DFT results

## CsNaLiTaS₄ in #82
DFT (LDA) results
mean electron effective mass: 1.20 m_e

## MgCd2ZnSe4 in Cm
DFT (PBEsol) results
mean electron effective mass: 0.10 m_e

## ordered YAl₀.₅In₀.₅Cl₄ in #2
v2-sregTM results
remark: doubtful
mean electron effective mass: 0.98 m_e

## BaCdOSe in #186
mTASK results
mean electron effective mass: 0.28 m_e

## MgMnCu₄Si₂S₈ in #6
TASK results
mean electron effective mass: 1.41 m_e

## Sr₂Se₃ in #109
hybrid DFT (HSE06) results
mean electron effective mass: 0.39 m_e

## Cs₂TeBr₄I₂ in #12
optB86b-vdW results
remark: doubtful
mean electron effective mass: 0.38 m_e

## BaSrSbI in #160
DFT (PBEsol) results
mean electron effective mass: 0.42 m_e

## Cs4HgP2 in R-3m
DFT (PBEsol) results
mean electron effective mass: 0.30 m_e

## Cs₂NaRhCl₆ in #164
hybrid DFT (HSE06) results
remark: doubtful
mean electron effective mass: 1.65 m_e

## Na2ZnSnSe3S in Cm
AM05+U results
mean electron effective mass: 0.20 m_e

## Cs₂ZrCl₄Br₂ in #12
DFT (r2SCAN) results
remark: doubtful
mean electron effective mass: 2.43 m_e

## CsIrTe₂ in #166
mBJ results
mean electron effective mass: 0.32 m_e

## CsHSe in #160
DFT (PBEsol) results
mean electron effective mass: 0.32 m_e

## Cs5HBr4 in I4/m
DFT (PBEsol) results
mean electron effective mass: 0.65 m_e

## NiSnSeS₂ in #12
r2SCAN+rVV10 results
mean electron effective mass: 0.42 m_e